DFT results

SnSTe in P2₁/m (+2% biaxial strain in the (010) plane) was studied in PBE+D3(BJ), where its atomic volume equals 27.2 Å³/atom.